Simulation summary

r2SCAN meta-GGA predicts that a neutral Tb vacancy in Tb2Ir2In (C2/c) (Tb-rich) has a formation energy of 3.5 eV.
r2SCAN meta-GGA predicts that the neutral point defect $\mathrm{Vac_{S}}$ in ScIn$_3$S$_6$ (I4$_1$/amd) (μ_S at the S-rich limit) has a formation energy of 2.1 eV.
r2SCAN meta-GGA gives the neutral point defect $\mathrm{Vac_{O}}$ in IrTaO$_4$ (I4$_1$md) (μ_O at the O-rich limit) a formation energy of 4.1 eV.
r2SCAN meta-GGA predicts that the neutral point defect $\mathrm{Vac_{N}}$ in MgZr$_2$N$_3$ (C2/m) (μ_N at the N-rich limit) has a formation energy of 4.1 eV.
r2SCAN meta-GGA gives a neutral Ni vacancy in LiCo2Ni5 (P4/mmm) (Ni-rich) a formation energy of 1.4 eV.
r2SCAN meta-GGA gives a neutral O vacancy in wolframite-type MgWO4 (P2/c) (O-rich) a formation energy of 5.6 eV.
r2SCAN meta-GGA gives the neutral point defect $\mathrm{Vac_{S}}$ in Tl$_2$Pt$_5$S$_6$ (P2$_1$/c) (μ_S at the S-rich limit) a formation energy of 2.9 eV.
r2SCAN meta-GGA gives a neutral O vacancy in CaMnO3 (R-3) (O-rich) a formation energy of 3.3 eV.
r2SCAN+rVV10 predicts that the neutral point defect $\mathrm{Vac_{Sr}}$ in Sr$_8$Bi$_5$I (I-4) (μ_Sr at the Sr-rich limit) has a formation energy of 3.0 eV.
r2SCAN meta-GGA predicts that the neutral point defect $\mathrm{Vac_{Mn}}$ in MnPd$_3$ (P4/mmm) (μ_Mn at the Mn-rich limit) has a formation energy of 2.5 eV.
r2SCAN+rVV10 gives the neutral point defect $\mathrm{Vac_{Mg}}$ in Cs$_6$MgTe$_4$ (P6$_3$mc) (μ_Mg at the Mg-rich limit) a formation energy of 3.9 eV.
HSE06 hybrid DFT gives the neutral point defect $\mathrm{Vac_{S}}$ in wurtzite-stannite copper cadmium germanium sulfide (μ_S at the S-rich limit) a formation energy of 2.0 eV.
r2SCAN+rVV10 predicts that a neutral Te vacancy in La2SbTe3 (P-4m2) (Te-rich) has a formation energy of 1.5 eV.
r2SCAN+rVV10 predicts that a neutral Se vacancy in InSiSe3 (R-3) (Se-rich) has a formation energy of 2.5 eV.
r2SCAN meta-GGA predicts that the neutral point defect $\mathrm{Va_{N}}$ in V$_3$Zn$_3$N (Fd-3m) (μ_N at the N-rich limit) has a formation energy of 4.0 eV.
r2SCAN meta-GGA gives a neutral Zn vacancy in Li3Rh2Zn4 (P-3m1) (Zn-rich) a formation energy of 1.6 eV.